Within rev-vdW-DF2//r2SCAN+rVV10, MoO2Cl2 adsorbed on a full inhibitor layer of aniline (bound by aniline + NH2* → C6H6N* + NH3; 3.8 per nm²) on (001)-oriented monoclinic HfO2 with an aminated surface of 3.8 NH2 bridges and 3.8 OH bridges per nm² (1.06 nm² cell) (remark: not checked against measurements; the slab has a lower form) is found to have a molecular adsorption energy (negative if bound) of -0.41 eV.